r2SCAN meta-GGA gives SrMgCoH$_6$ in #129 a formation enthalpy of -0.36 eV atom⁻¹. r²SCAN+rVV10 gives Li$_3$Pb$_2$Lu$_3$Te$_8$ in #166 a ΔE vs. competing phases of 42 meV per atom. r²SCAN+rVV10 predicts that LiGa$_2$AlAs$_2$Te$_2$ in #26 has an incompressibility of 48 GPa. DD-r²SCANH with spin-orbit coupling gives Cs$_5$TlSc$_2$(BO$_3$)$_4$ in #1 a theoretical band-gap energy of 6.31 eV. r2SCAN meta-GGA predicts that Ag$_2$ZnSiTe$_4$ in #82 has a formation enthalpy of -0.23 eV atom⁻¹. r²SCAN+rVV10 predicts that Cs3InAs2 in P21/c has a magnetic moment per atom of 0.00 μB/atom. the Bethe-Salpeter equation (on r²SCAN's bands) gives BaScInWO$_6$ in #216 a BSE binding energy of the lowest singlet exciton of 0.292 eV, an exciton singlet–triplet splitting of 112.6 meV, a first bright exciton's oscillator strength in its most strongly absorbed polarisation of 0.4 per nm³, a total oscillator strength of the lowest bright exciton of 0.43 per nm³, an offset above S$_1$ of the lowest singlet exciton that is not optically dark of 136 meV and an energy of the first bright exciton relative to the lowest singlet of 136 meV. strained cells' stresses (r²SCAN+U) gives Cu$_4$GeO$_4$ in #119 (temperature: 300, bands: hse06, carriers: holes, doping: 19) a longitudinal elastic stiffness given to AMSET of 79 GPa. r²SCAN+rVV10 predicts that HgCdZn in I4mm has a magnetic moment per atom of 0.00 μB/atom. r2SCAN meta-GGA predicts that YBeB in P-6m2 has a shear modulus μ of 81 GPa and a Young modulus of 195 GPa. r²SCAN+U gives MoO$_3$ in #161 a phonon frequency with the largest IR intensity of 687 cm-1, a band strength A of the most intense infrared absorption of 4626 km/mol per formula unit, a volume-normalised total infrared band strength of 140.66 km/mol per Å³, an IR intensity ratio I$_{max}$/ΣI of 61 % and a highest Γ-point phonon frequency without LO–TO splitting of 1022 cm-1. Experimentally, MoO3 (Pnma) has a highest zone-centre phonon of 1000 cm⁻¹ (298 K, b_u Mo-O1 stretch, infrared spectroscopy). linear response in r²SCAN predicts that ZrNbCN in #123 (spin-orbit: if heavy) has an electron-phonon coupling constant λ of 0.92. r2SCAN meta-GGA predicts that N1 Na1 O3 Sc3 in Pm$\bar{3}$m has a magnetic moment per atom of 0.00 μB/atom. r2SCAN meta-GGA gives NaLiB$_2$C$_2$ in #187 a ΔE vs. competing phases of 18 meV per atom. r²SCAN+DMFT at 600 K with no U on the anions gives Cr$_5$O$_{12}$ in #148 (double counting: following, bands: r2scan, kelvin: 600, wavelength: 633) a theoretical paramagnetic bandgap E$_g$ in the dynamical mean-field theory optics calculation of 1.3 eV, a DMFT reflectance at 633 nm of 24 %, an α$_{DMFT}$(λ = 633 nm) of 15.9 per μm, a threshold energy hν for an absorption coefficient of 5 per μm (insulator, DMFT) of 1.5 eV and a DMFT-calculated solar absorptivity of the insulator at a film thickness of 200 nm of 63 %. r²SCAN+rVV10 predicts that GaRhSe3 in R3m has a theoretical E$_g$ (direct) of 1.09 eV. r2SCAN meta-GGA gives the (01$\bar{1}$2) surface plane of Ba$_8$Bi$_{10}$O$_{27}$ in #148 (remark: perhaps lowered by a distortion) a surface energy σ of 0.44 J/m². r2SCAN meta-GGA predicts that Rb$_9$In$_4$As$_7$ in #2 has a formation enthalpy of -0.56 eV atom⁻¹. r2SCAN meta-GGA predicts that K in P63/mmc has a crystal density of 0.85 g/cm3, a ΔE vs. competing phases of 0 meV per atom, an atomization energy per atom of 0.85 eV atom⁻¹ and a total density of states (TDOS) at E$_F$ of 0.74 per eV per atom. As measured, K (Im-3m) has a cohesive energy of 21.5 kcal/mol. As measured, K (bcc, Im-3m) has a density of 870 kg/m³ (293 K). derived from AMSET without the carriers' screening of phonons (r²SCAN's bands fitted to HSE06's, with spin-orbit coupling), and from the phonons' Boltzmann equation (r²SCAN+rVV10) gives MgSb$_2$Te$_2$Se$_2$ in #166 (temperature: 300) a ZT_max (n-type, T = 600 K, κ$_{ph}$ scaled from 300 K) of 0.45. TASK gives AlAsO$_4$ in #13 a theoretical E$_g$^dir − E$_g$ (TASK) of 0.00 eV. r2SCAN meta-GGA gives BiScO$_3$ in #148 a shear modulus μ of 48 GPa and a Young modulus of 126 GPa. r2SCAN meta-GGA predicts that LiHf6N8 in Fm-3m has a magnetic moment per atom of 0.00 μB/atom. DFT (PBEsol) gives the (0001) surface plane of YZnSn in #194 a surface energy σ of 1.30 J/m². r²SCAN+rVV10 gives CuCdAl$_3$Sb$_2$Te$_3$ in #44 (temperature: 300) a highest principal lattice thermal conductivity (LTC) at 300 K from an r2SCAN phonon BTE calculation of 5.36 W/m-K, an average LTC at 300 K excluding isotope scattering, from r2SCAN Boltzmann transport calculations of 4.30 W/m-K, a four-phonon scattering fraction for heat-carrying modes at 300 K from the Boltzmann transport equation with r2SCAN of 23.4 %, a phonon mean-free-path at a normalised accumulated thermal conductivity of 0.5 at 300 K (Peierls–Boltzmann equation, r²SCAN) of 28.7 nm, a r2SCAN phonon thermal conductivity in the a direction at 300 K from Boltzmann transport theory of 5.36 W/m-K and a κ$_{lat}$,b (300 K, BTE, r2SCAN) of 5.11 W/m-K. r2SCAN meta-GGA gives PaNb$_3$O$_6$ in #148 (temperature: 300, grain: 50) a phonon thermal conductivity along the c axis at 300 K from r2SCAN Boltzmann transport calculations of 8.96 W/m-K. r2SCAN meta-GGA gives NiAu$_6$ in #166 a crystal density of 17.61 g/cm3, a ΔE vs. competing phases of 89 meV per atom, an atomization energy per atom of 3.51 eV atom⁻¹ and a total density of states (TDOS) at E$_F$ of 0.37 per eV per atom. r²SCAN+U gives the (100) surface plane of Mg$_5$V$_6$O$_{10}$F$_2$ in #123 a surface energy σ of 1.25 J/m². r²SCAN+DMFT at 600 K with no U on the anions and a fixed double counting gives KCoAs in P4/nmm (double counting: fixed, bands: r2scan, kelvin: 600, wavelength: 5000) a PM-phase bandgap E$_g$ in the DMFT calculation of optical spectra of 0.0 eV, a DMFT reflectance at 5000 nm of 75 %, an α$_{DMFT}$(λ = 5000 nm) of 25.6 per μm, a DMFT optical conductivity integrated up to 0.5 eV, normalized to the band-structure value of 94 %, a DMFT solar absorptance of a flat surface of 58 % and a DMFT luminous transmittance of a 10 nm thick metallic film of 63 %. r2SCAN meta-GGA predicts that the (100) surface plane of cubic RuTe$_2$ has a surface energy σ of 0.89 J/m². r²SCAN+rVV10 gives the (103) surface of Hf3C in Immm a surface energy σ of 2.19 J/m². HSE06 hybrid DFT gives NaAcS$_2$ in #141 a theoretical band-gap energy of 3.52 eV.